Simulation summary

Compound  Symmetry  Case  Method  Remark  E_surf [J m⁻²]
Nb2B3 (niobium boride)  Cmcm  (010) surface plane  r2SCAN meta-GGA  -  3.08
Na3SrNb4O12  P42mc  (211) surface  r2SCAN meta-GGA  -  1.30
CeZr2N4 (cerium zirconium nitride)  Cmcm  (131) surface plane  r2SCAN meta-GGA  -  1.47
In2Sn2O7 (indium tin oxide)  Fd-3m  (331) surface plane  r2SCAN meta-GGA  -  1.24
AgInZrF8 (silver indium zirconium fluoride)  P-1  (1-20) surface plane  r2SCAN meta-GGA  -  0.42
BSCl  P321  (0001) surface plane  r2SCAN+rVV10  -  0.11
Cd4Ca7Sb4Te5  P-3m1  (11-20) surface plane  r2SCAN+rVV10  -  0.72
TaSnBaNaO6  F-43m  (100) surface plane  r2SCAN meta-GGA  may be polar  1.25
FeSb8B7F64  Pm  (11-1) surface plane  r2SCAN+rVV10  perhaps lowered by a distortion  0.16
Ge7S3  P-3  (10-11) surface  r2SCAN meta-GGA  -  0.62
Cs-Ba-Au-Al compound CsBaAu2Al  Cmcm  (010) surface plane  r2SCAN meta-GGA  -  0.04
N6H24Tl3Mg8RuF27  P1  (001) surface plane  r2SCAN meta-GGA  -  0.69